compound & space group & system & theory & remark & result \\
\hline
amorphous InGaZnO$_4$ surface with an OH density of 6.9 nm⁻² & - & bis(ethylcyclopentadienyl)ruthenium adsorbed on a full inhibitor layer of (dimethylamino)trimethylsilane (bound by SiMe3(NMe2) + H* → SiC3H9* + C2H7N; 3.4 per nm²), supercell area 1.16 nm², p$_{gas}$ = 10 Pa & transition-state theory on optB88-vdW//r2SCAN+rVV10 & not checked against measurements; crowded by its periodic images; one patch of a glass that a learned potential made; the slab has a lower form; with estimated vibrations & log₁₀ of the equilibrium fractional surface coverage of the undissociated molecule at 250 °C, reactions excluded -5.8 \\
HfSiO4 & I41/amd & La on Si's site & r2SCAN with HSE06 band edges + a polaron self-interaction correction & a charge may not be stable; such peaks were too low in GaN; this method missed its lab check on levels & luminescence band maximum for radiative capture of an electron by the defect with charge 0 3.30 eV \\